Computed values

| Compound | Case | Functional | Remark | Binding energy of the dissolved species in the host (free gas as zero, negative if bound) [eV] |
|---|---|---|---|---|
| densified amorphous SiO2 | one CO molecule, at one cell's lowest site, centred 2.78 Å from the nearest atom of the undisturbed glass, closest contact C to O 2.68 Å | PBE0-D3(BJ) on r2SCAN+rVV10 geometries | not checked against measurements; the glass is a bond-switching model | 0.06 |